Calculated properties

amorphous InGaZnO$_{4}$, Zn atom (bonded to 4 O at 1.92 to 2.01 Å), defect-free, quenched sample 3 by DFT (r2SCAN) (remark: such values missed their lab check; a learned potential made the glass) → ⁶⁷Zn quadrupole coupling constant (C_Q) 29.4 MHz, quadrupole asymmetry parameter η 0.34
clean InAs(110), reaction Ga (adatom) + In (top layer) → Ga (top layer) + In (adatom) (an adatom's exchange into the top layer), 1.57 nm² cell by r²SCAN+rVV10 → ZPE contribution to the activation energy -0.01 eV, difference in zero-point energy between products and reactants (products minus reactants) 0.00 eV
amorphous Al$_{2}$O$_{3}$ with 7.2 F per nm², with adsorbed XeF$_{2}$, coverage 0.90 per nm², reacted: split into Xe (unbound) and 2 × F (on Al), 2 Xe-F bonds opened by HSE06-D3//r²SCAN+rVV10 (remark: not checked against measurements; one small patch, and a learned potential made the glass; the surface is metastable, as it has a lower form; other products may be lower) → E$_{ads}$ for reactive adsorption from the gas phase (negative if exothermic) -3.03 eV
gaseous MoO(OSiH2OSiH2OSiH2OSiH2F)F3 by ωB97X-D3(BJ) → dipole moment μ 1.97 D
cyclo[CCCH(O)CHCHCH]* on Mo(110) by RPBE//rev-vdW-DF2 (remark: the same calculation in rev-vdW-DF2 missed its lab check) → formation energy taking H$_{2}$O(g), CH$_{4}$(g) and H$_{2}$(g) as reference states 7.43 eV
amorphous Si3N4 with 4.3 NH2 and 4.3 NH per nm², reaction N-H* + MoCl5 → N-MoCl4* + HCl at a full inhibitor layer of acetic acid (bound by AcOH + NH2* → C2H3O2* + NH3; 4.3 per nm²), 1.16 nm² cell by r²SCAN+rVV10 (remark: not checked against measurements; its edge-sharing tetrahedra may be unusually reactive; one patch of a glass that a learned potential made; the slab has a lower form) → overall reaction energy, separated reactants to separated products -0.23 eV
hydroxylated wurtzite ZnO(0001), with 5.6 bridging OH per nm², surface Zn atom (bonded to 4 O, and to N of the adsorbate; 0.7 Å below the adsorbate-free surface's top heavy atom) beside the adsorbed product of the step O-H* + Sn(NMe2)4 → O-Sn(NMe2)3* + HNMe2, coverage 0.92 per nm² by r²SCAN ΔSCF on r²SCAN+rVV10 geometries (remark: its lab check passed, but had no case like this; the slab has an unscreened polarization field; the product may have lower forms) → core-hole screening contribution to the Zn 2p3/2 BE shift relative to the substrate signal 0.35 eV
amorphous In-Ga-Zn oxide (In:Ga:Zn = 10:1:1), O atom (of a hydroxyl; neighbours In at 2.11 Å (which has 6 O), In at 2.14 Å (6 O); H at 0.983 Å; 0.98 Å from the defect) at interstitial H (charge -1; as a hydroxyl; nearest metals In at 2.6 Å, Ga at 2.7 Å, In at 2.7 Å, In at 3.1 Å and Zn at 3.2 Å) by LAK on r²SCAN geometries (remark: such values missed their lab check; a learned potential made the glass; metals trap two of the electrons, and in HSE06 such forms are almost never as stable as charge +1; includes a lasting rearrangement of the glass) → C_Q(¹⁷O) -6.28 MHz, quadrupole asymmetry parameter η 0.65
amorphous InGaO_x (In/Ga = 1/5), O atom (bonded to 2 In and 1 Ga; to 2 In and 2 Ga without the defect; 2.93 Å from the defect) at an O vacancy (charge 0; the missing O was bonded to 4 Ga; nearest metals Ga at 1.3 Å, Ga at 1.6 Å, Ga at 2.3 Å, Ga at 2.3 Å and Ga at 3.4 Å) by LAK on r²SCAN geometries (remark: such values missed their lab check; a learned potential made the glass) → C_Q(¹⁷O) 2.94 MHz
the reaction CH3NHCH2* → CH3NHCH* + H* on Si-terminated MnP-type RhSi(011) (axes b < a < c) by r²SCAN+rVV10//rev-vdW-DF2 (remark: the same calculation in rev-vdW-DF2 missed its lab check) → reaction barrier measured from the adsorbed reactant 0.82 eV
α-cristobalite SiO2(101) with 4.9 single silanols per nm², band of the antisymmetric deformation of CH3 bonded to Ga (4 modes per cell) at the reacting site after the step O-H* + GaMe3 → O-GaMe2* + CH4, 1.6 nm² cell by r²SCAN+rVV10 (remark: such values missed their lab check in r2SCAN+rVV10; the product may have lower forms) → ω$_{harm}$ (intensity-weighted mean) 1448 cm⁻¹, harmonic frequency of the deuterated isotopologue (D replacing H) 1046 cm⁻¹
tetragonal tantalum monophosphide in I4$_{1}$md, [100](010) slip, between atomic planes 1.66 Å apart by RPBE on r²SCAN geometries (remark: not checked against measurements) → unstable stacking fault energy γ$_{usf}$ with in-plane relaxation also allowed 2290 mJ/m²